DFT results

## CdB2TiO6 [R-3]
PBEsol results
cell volume per atom: 10.1 Å3/atom

## Ge3Pb3C2 [Cm]
r²SCAN results
calculated bandgap: 0.00 eV